Calculated properties

Cl-terminated Si(100)-(2×1) (one Cl per dimer atom), one impact of a neutral 25 eV Kr atom, normal incidence at 0 K, aimed 0.1 Å off the highest Si, the path missing an Cl 1.9 Å above the top by 0.75 Å and a top-level Si by 0.10 Å; PBEsol molecular dynamics (remark: not checked against measurements; one trajectory, not a mean); final kinetic energy of the scattered Kr atom: 1.14 eV; E_f/Ei of the scattered Kr: 4.5 %